Simulation summary

1. La6P2N (P21/c): r2SCAN+rVV10 ρλ product along the least favorable axis 51.2 ×10⁻¹⁶ Ω m², charge-current spin polarization Pj -12 %
2. tetragonal Ga2TaZn (I-4m2): r2SCAN meta-GGA imaginary dielectric function ε2 (interband only) at 0.5 eV 5.4, imaginary dielectric function ε2 (interband only) at 0.75 eV 10, imaginary dielectric function ε2 (interband only) at 1 eV 17, imaginary dielectric function ε2 (interband only) at 1.25 eV 19, imaginary dielectric function ε2 (interband only) at 1.5 eV 16, imaginary dielectric function ε2 (interband only) at 2 eV 17
3. BaMgAu5Si2 (P4/mmm): r2SCAN meta-GGA ρλ product along the least favorable axis 17.9 ×10⁻¹⁶ Ω m²
4. monoclinic K2N4PuU (P2/m): r2SCAN meta-GGA E_form -1.13 eV atom⁻¹
5. trigonal I6SnTh (P-31c): r2SCAN+rVV10 I 5p orbital occupancy per atom 5.2, occupied I 5p band centre relative to the VBM -1.99 eV
6. monoclinic ordered Ba0.5Sr0.5As2 (Pm): r2SCAN+rVV10 elastic modulus c11 76.2 GPa, elastic modulus c12 35.1 GPa, elastic modulus c13 34.5 GPa, elastic modulus c22 83.4 GPa, elastic modulus c23 31.8 GPa, elastic modulus c33 59.4 GPa
7. rhombohedral As4GeRh10 (R-3m): r2SCAN meta-GGA ρλ product along the least favorable axis 11.6 ×10⁻¹⁶ Ω m²
8. K3Sc3ZrTe8 (R-3m): r2SCAN+rVV10 calculated energy gap 0.68 eV
9. tetragonal Nb2Si2Ti (P4/mbm): r2SCAN meta-GGA (remark: metallic, and in good metals electrons carry most of the heat) electronic thermal conductivity from the Wiedemann–Franz law at 300 K 26 W/(m K), ratio of bulk to shear moduli (K/G) 1.43, longitudinal sound velocity 7.72 km/s, shear wave velocity 4.64 km/s, average sound velocity 5.13 km/s, Debye temperature θD 613 K, minimum phonon thermal conductivity 1.5 W/(m K)
10. orthorhombic CrFO (Cmcm): HSE06 hybrid DFT maximum magnitude of the atomic-sphere moment μ(Cr) 2.46 μ_B
11. monoclinic CrFFeO4 (C2/c): r2SCAN+U atomic volume 13.2 A^3/atom
12. orthorhombic CuGeSi2Sr2 (Fmmm): r2SCAN meta-GGA atomic volume 23.0 A^3/atom
13. monoclinic AsCCrNa2O7 (P21/m): HSE06 hybrid DFT maximum magnitude of the atomic-sphere moment μ(Cr) 2.48 μ_B
14. orthorhombic NSc2Zn (Cmcm): r2SCAN meta-GGA imaginary dielectric function ε2 (interband only) at 0.5 eV 33, imaginary dielectric function ε2 (interband only) at 0.75 eV 33, imaginary dielectric function ε2 (interband only) at 1 eV 22, imaginary dielectric function ε2 (interband only) at 1.25 eV 21, imaginary dielectric function ε2 (interband only) at 1.5 eV 16, imaginary dielectric function ε2 (interband only) at 2 eV 11
15. tetragonal Fr2Ga3 (I4/mmm): r2SCAN shifted to the HSE06 gap calculated excess of the optical onset over the energy gap 0.55 eV, direct absorption edge (α = 10 μm⁻¹) 1.02 eV, 589 nm absorption coefficient due to k-conserving transitions 72 per μm, ideal PCE at 0.5 μm absorber thickness (direct transitions only) 0.9 %
16. tetragonal Ho5Ir4Si10 (P4/mbm): r2SCAN meta-GGA (remark: 4f levels left out) calculated energy gap 0.00 eV